Calculated properties

formula & space group & theory & mean atomic volume [A^3/atom] \\
\hline
Pt₄SrBa₃Te₄ & C2/m, no. 12 & PET-MAD-S 1.6+D3(BJ) (machine-learned potential) & 28.1 \\
PbN₃Br & P2₁/m, no. 11 & DFT (r2SCAN) & 18.3 \\